β-SO3 (P21/c)
functional: r2SCAN
calculated least direct gap: 6.28 eV